Within r²SCAN + Landauer transport, Ti solute at the Ir Σ5(310)[001] STGB (fcc) (substituted for Ir, areal solute concentration 4.28 atoms/nm²) (remark: this method missed its lab check on pure metals' clean boundaries; may not be converged) is found to have an additional specific resistance due to the solute of 0.182 fΩ m², a specific resistance of 0.971 fΩ m², an electron reflection coefficient R (mean) of 66.5 % and a specific Landauer conductance (per unit area) of 0.6848 ×10¹⁵ S/m².

Within r²SCAN + Landauer transport, interstitial C at a high-Σ asymmetric grain boundary in bcc Mo (Σ75, (3 4̄ 0)/(2 1̄1 10), 52.2°) (site at rank 3 of 140 in descending stability according to a machine-learned interatomic potential, solute atoms per area 0.67 nm⁻²) (remark: this method missed its lab check on pure metals' clean boundaries) is found to have an additional specific resistance due to the solute of 0.024 fΩ m², a specific resistance of 0.969 fΩ m², a mean probability of electron backscattering into the (3 4̄ 0) grain for incidence from that grain of 53.6 %, a mean probability of electron backscattering into the (2 1̄1 10) grain for incidence from that grain of 52.9 % and a specific Landauer conductance (per unit area) of 0.5501 ×10¹⁵ S/m².

interstitial O at the asymmetric 53° grain boundary (12 -10 -2 3)/(-4 -6 10 13) in hcp Ru (site at rank 12 of 161 in descending stability according to a machine-learned interatomic potential, solute atoms per area 0.77 nm⁻²) was studied in PBEsol + Landauer transport (remark: the same calculation in r2SCAN missed its lab check on pure metals' clean boundaries; it moved off that site as it relaxed), where its additional specific resistance due to the solute equals 0.013 fΩ m², its specific resistance equals 0.800 fΩ m², its R̄ (incident from the (12 -10 -2 3) grain) equals 52.2 %, its R̄ (incident from the (-4 -6 10 13) grain) equals 59.4 % and its specific Landauer conductance (per unit area) equals 0.6974 ×10¹⁵ S/m².

Within r²SCAN + Landauer transport, W solute at the Rh Σ5(310)[001] STGB (fcc) (substituted for Rh, areal solute concentration 4.38 atoms/nm²) (remark: this method missed its lab check on pure metals' clean boundaries; may not be converged) is found to have an additional specific resistance due to the solute of 0.141 fΩ m², a specific resistance of 0.666 fΩ m², an electron reflection coefficient R (mean) of 61.2 % and a specific Landauer conductance (per unit area) of 0.9187 ×10¹⁵ S/m².

substitutional Co on the Ni site at the Σ5(310)[001] symmetric tilt grain boundary of CsCl-type NiAl (segregant areal density 3.86 nm^-2) was studied in PBEsol + Landauer transport (remark: the same calculation in r2SCAN missed its lab check on pure metals' clean boundaries; the solute hardly binds there; the solute's site lies off the boundary plane; what a magnetic solute adds depends strongly on the functional; the functionals differ on the solute's moment; may not be converged; its magnetic state is unsure), where its additional specific resistance due to the solute equals 0.126 fΩ m², its specific resistance equals 0.682 fΩ m², its electron reflection coefficient R (mean) equals 40.7 % and its specific Landauer conductance (per unit area) equals 0.5966 ×10¹⁵ S/m².

substitutional Si on the Al site of the Σ9(221)[11̄0] symmetric tilt grain boundary in CsCl-type RuAl (segregant areal density 1.25 nm^-2) was studied in PBEsol + Landauer transport (remark: the same calculation in r2SCAN missed its lab check on pure metals' clean boundaries; may not be converged), where its additional specific resistance due to the solute equals -0.021 fΩ m², its specific resistance equals 0.798 fΩ m², its electron reflection coefficient R (mean) equals 52.4 % and its specific Landauer conductance (per unit area) equals 0.6564 ×10¹⁵ S/m².

C at the Σ9 (111)/(-1-15)[1-10] asymmetric tilt grain boundary in fcc Cu (interstitial, 1.0 solute atoms per nm²) was studied in LAK + Landauer transport (remark: the same calculation in r2SCAN missed its lab check on pure metals' clean boundaries; a lower structure may exist; may not be converged), where its additional specific resistance due to the solute equals 0.098 fΩ m², its specific resistance equals 0.244 fΩ m², its mean probability of electron backscattering into the (111) grain for incidence from that grain equals 21.1 %, its mean probability of electron backscattering into the (1̄1̄5) grain for incidence from that grain equals 21.8 % and its specific Landauer conductance (per unit area) equals 0.8803 ×10¹⁵ S/m².

Within LAK + Landauer transport, F at the asymmetric 31° grain boundary (-5 -3 4)/(-3 2 1) in θ-CuAl2 (lowest arrangement found, 3.63 solute atoms per nm²) (remark: the same calculation in r2SCAN missed its lab check on pure metals' clean boundaries; the solute changed the boundary's structure; may depend on the cell's size; may not be converged) is found to have an additional specific resistance due to the solute of 0.337 fΩ m², a specific resistance of 1.37 fΩ m², a mean probability of electron backscattering into the (5̄ 3̄ 4) grain for incidence from that grain of 56.7 %, a mean probability of electron backscattering into the (3̄ 2 1) grain for incidence from that grain of 55.3 % and a specific Landauer conductance (per unit area) of 0.4086 ×10¹⁵ S/m².

S substituting for Ti at the (131) twin boundary in C54 TiSi2 (2.74 solute atoms per nm², with a the shortest axis and c the longest) was studied in LAK + Landauer transport (remark: the same calculation in r2SCAN missed its lab check on pure metals' clean boundaries; the solute changed the boundary's structure; may not be converged), where its additional specific resistance due to the solute equals 0.16 fΩ m², its specific resistance equals 2.07 fΩ m², its electron reflection coefficient R (mean) equals 56.6 % and its specific Landauer conductance (per unit area) equals 0.2729 ×10¹⁵ S/m².

Within PBEsol + Landauer transport, Mn substituting for Ni at the (110) twin boundary in MnP-type NiSi (2.94 solute atoms per nm²) (remark: the same calculation in r2SCAN missed its lab check on pure metals' clean boundaries; the functionals differ widely on the added resistance; what a magnetic solute adds depends strongly on the functional; the functionals differ on the solute's moment; may not be converged) is found to have an additional specific resistance due to the solute of 0.46 fΩ m², a specific resistance of 1.60 fΩ m², an electron reflection coefficient R (mean) of 49.7 % and a specific Landauer conductance (per unit area) of 0.3098 ×10¹⁵ S/m².

O at the asymmetric 35.4° grain boundary (1 -4 1)/(-11 -4 5) (Σ27) in L12 Al3Sc (lowest arrangement found, 1.88 solute atoms per nm²) was studied in LAK + Landauer transport (remark: the same calculation in r2SCAN missed its lab check on pure metals' clean boundaries), where its additional specific resistance due to the solute equals 0.33 fΩ m², its specific resistance equals 2.12 fΩ m², its mean probability of electron backscattering into the (1 4̄ 1) grain for incidence from that grain equals 55.2 %, its mean probability of electron backscattering into the (1̄1 4̄ 5) grain for incidence from that grain equals 54.1 % and its specific Landauer conductance (per unit area) equals 0.2582 ×10¹⁵ S/m².